Calculated properties

| formula | theory | remark | atomic exchange rate per path, adatom with surface atom, at 25 °C [s⁻¹] | atomic exchange rate per path, adatom with surface atom, at 100 °C [s⁻¹] | atomic exchange rate per path, adatom with surface atom, at 250 °C [s⁻¹] | atomic exchange rate per path, adatom with surface atom, at 400 °C [s⁻¹] |
|---|---|---|---|---|---|---|
| single Mo adatom on the Cu(100) surface whose outermost layer is one-quarter Au | transition-state theory on r²SCAN+rVV10 | not checked against measurements; the adatom is metastable, as it's lower once it enters or rearranges the surface; the added element's arrangement is assumed; the prefactor is assumed, and may be tenfold off | 130 | 17000 | 4.5e+06 | 1e+08 |
| single Mo adatom on the Ru(0001) surface whose outermost layer is one-quarter Sb | transition-state theory on PBEsol | not checked against measurements; the added element's arrangement is assumed; the prefactor is assumed, and may be tenfold off | 4e-08 | 0.00040 | 14 | 4900 |
| single Cu adatom on the Mo(110) surface whose outermost layer is one-quarter Pd | transition-state theory on PBEsol with r²SCAN+rVV10's prefactor | not checked against measurements; the added element's arrangement is assumed; the prefactor is assumed, and may be tenfold off | 0.35 | 130 | 110000 | 4.5e+06 |
| a single Mo adatom on Ta(110) with Cu in a quarter of its top layer | transition-state theory on r²SCAN+rVV10 | not checked against measurements; the added element's arrangement is assumed; the prefactor is assumed, and may be tenfold off | 740 | 70000 | 1.3e+07 | 2.3e+08 |
| single Mo adatom on the W(110) surface whose outermost layer is one-quarter Co | transition-state theory on PBEsol | not checked against measurements; the added element's arrangement is assumed; the prefactor is assumed, and may be tenfold off | 4.1e-13 | 4.1e-08 | 0.021 | 30 |